First-principles data

According to BEEF-vdW, monoclinic La2Y2PtCu3 (#8) (remark: doubtful: it includes the strain energy of another functional's geometry) has a heat of formation of -0.47 eV per atom.

At the DFT-LDA level, monoclinic C2H9N4O4As (#9) (remark: doubtful: it includes the strain energy of another functional's geometry) shows a heat of formation of -0.83 eV per atom.

At the DFT (PBEsol) level, monoclinic MnNi2 (#8) shows a heat of formation of -0.08 eV per atom.

According to LAK, Sr3PtAl2InSn2 (Amm2) (remark: doubtful: it includes the strain energy of another functional's geometry) has a heat of formation of -0.56 eV per atom.

At the PET-OMat-S (machine-learned potential) level, rhombohedral Pb3Hg2SSe4 (#160) shows a heat of formation of -0.33 eV per atom.

At the N12 level, rhombohedral ordered AuAl0.5Ga0.5O2 (#166) shows a heat of formation of -1.51 eV per atom.

At the RPA@r2SCAN level, orthorhombic AgScInAl (#47) shows a heat of formation of -0.29 eV per atom.

At the revTPSS level, tetragonal Pd5CdSb (#123) (remark: doubtful: it includes the strain energy of another functional's geometry) shows a heat of formation of -0.36 eV per atom.